IrCo2Ni (space group P4/mmm, No. 123), pressure: 16 GPa; r²SCAN (remark: doubtful); V/N: 11.2 Å³/atom
galena (lead sulphide) (space group Fm-3m, No. 225), under uniaxial strain of +1.5% in the [001] direction; PBEsol; lowest optical phonon frequency at Γ (imaginary shown as negative): 38.08 cm^-1
GaTe (gallium monotelluride), two-dimensional (2D) nanosheet; PBE; VBM depth below vacuum: 5.31 eV
BaHfNi4Al6 (space group P6/mmm, No. 191), +2.4% equibiaxial strain in (0001); r²SCAN; calculated band gap: 0.00 eV
RuCoPdNi (space group Pmmm, No. 47), with the lattice vectors of FeCoPdNi; PBE+D2; magnetization M: 0.95 Bohr magnetons per atom
Mg2Cd3Sn3O8 (space group C2, No. 5); PBEsol; formation enthalpy: -1.42 eV per atom
WP (tungsten monophosphide) (space group P-6m2, No. 187); r²SCAN; average DOS within approximately ±0.2 eV of the Fermi level: 0.361 states/eV per atom; average v_F: 7.026 10⁵ m/s
Eu3Co11C4 (space group P6/mmm, No. 191); PBE+U; magnetization M: 0.73 Bohr magnetons per atom